| Crystal | Space group | Theory | Remark | Result | measured |
|---|---|---|---|---|---|
| antifluorite magnesium silicide(1 1 1) | - | r²SCAN+rVV10 | - | surface energy 0.77 J m⁻² | - |
| Al2 As4 Ca3 | No. 15 | HSE | - | V/N 24.3 Å³/atom | - |
| α-MnMoO4-type chromium orthovanadate | - | r²SCAN | - | incompressibility 164 GPa | CrVO4 (CrVO4-type, Cmcm): bulk modulus = 63 GPa |
| rock-salt strontium sulphide | No. 225 | r²SCAN | - | ρ 3.60 g/cm3; formation energy ΔEcp relative to the most competing phases -381 meV atom⁻¹; E_coh 4.84 eV atom⁻¹ | density = 3.67 g/cm³ (cubic, theoretical density), cohesive energy = 910 kJ/mol (heats of formation) |
| D019 Ti3Ga | P63/mmc | r²SCAN | - | signed spin polarisation of the current (majority +, minority −) 0.00 %; lowest plasma frequency ωp along any direction 1.96 eV; highest Drude plasma frequency along any direction 3.16 eV; ρ × λ 22.9 10⁻¹⁶ Ω m²; minimum ρλ over the transport axes 14.1 10⁻¹⁶ Ω m²; resistivity × electron MFP, worst axis 33.4 10⁻¹⁶ Ω m² | - |
| Mn2 O7 Sm2 | No. 227 | r²SCAN | 4f moments left out | maximum on-site magnetic moment 2.61 μB; μ0M 0.55 T; min(E_non-FM) − EFM 1 meV per magnetic atom | - |
| Bi1 In2 Se3 | No. 71 | r²SCAN+rVV10 | - | shear modulus 20 GPa; Young's modulus E 53 GPa | - |
| Ag1 In1 Te4 Zn2 | No. 121 | HSE06 with independent particles, at long wavelengths | - | zero-frequency IPA birefringence from the HSE06 band structure 0.006; long-wavelength refractive index (HSE06-IPA) 2.75 | - |